First-principles data

According to r²SCAN, ZnF$_{2}$ (zinc difluoride) (Pbcn, no. 60) has an energy separation ΔE to the next valence band of 0.00 eV.

At the r2SCAN+rVV10 level, C$_{13}$H$_{15}$N$_{3}$O$_{2}$ (P$\bar{1}$, no. 2) shows an energy separation ΔE to the next valence band of 0.11 eV.

According to r²SCAN, Cs$_{2}$AgNpO$_{6}$ (I4/mmm, no. 139) (remark: Its Ag is formally divalent, but has no moment here. Opposed spins weren't tried, and may lie lower and have a far wider gap, so this state and its values may be false) has an energy separation ΔE to the next valence band of 0.14 eV.

At the r²SCAN level, K$_{3}$TlBe$_{2}$F$_{8}$ (P$\bar{3}$m1, no. 164) shows an energy separation ΔE to the next valence band of 0.87 eV.

At the r²SCAN level, Ba3Lu2O6 (I4/mmm) shows an energy separation ΔE to the next valence band of 0.00 eV.

At the r²SCAN level, Ca$_{3}$P$_{4}$O$_{13}$ (C2/c, no. 15) shows an energy separation ΔE to the next valence band of 0.00 eV.

At the r²SCAN level, Rb$_{2}$Cd$_{2}$Be$_{3}$F$_{12}$ (P2$_{1}$3, no. 198) shows an energy separation ΔE to the next valence band of 0.00 eV.

According to r2SCAN+rVV10, Ba$_{4}$CaS$_{5}$ (R$\bar{3}$m, no. 166) has an energy separation ΔE to the next valence band of 0.03 eV.

According to r²SCAN, SrCu2GeS4 (C2) has an energy separation ΔE to the next valence band of 0.69 eV.

At the r²SCAN level, Ba$_{4}$Nb$_{2}$WO$_{12}$ (R3m, no. 160) shows an energy separation ΔE to the next valence band of 0.00 eV.

According to r²SCAN, LaTeO4F (C2/m) has an energy separation ΔE to the next valence band of 0.03 eV.

According to r²SCAN, arsenopyrite (iron sulfarsenide) has an energy separation ΔE to the next valence band of 0.00 eV.

According to r²SCAN, Ca$_{3}$AlN$_{3}$ (P6$_{3}$/m, no. 176) has an energy separation ΔE to the next valence band of 0.03 eV.

According to r²SCAN, Li$_{2}$O$_{2}$ (lithium peroxide) (Pnma, no. 62) has an energy separation ΔE to the next valence band of 0.00 eV.

At the r2SCAN+rVV10 level, CsRb$_{2}$Au$_{3}$Sb$_{2}$ (R$\bar{3}$m, no. 166) shows an energy separation ΔE to the next valence band of 0.17 eV.

At the r²SCAN level, BaPbCd$_{2}$F$_{8}$ (I$\bar{4}$m2, no. 119) shows an energy separation ΔE to the next valence band of 1.44 eV.